| formula | space group | functional | dNN(Mn–F) [Å] | dNN(K–F) [Å] | dNN(Fr–F) [Å] |
|---|---|---|---|---|---|
| Fr2KMnF6 | I4/mmm | r2SCAN+U | 1.88 | 2.59 | 3.19 |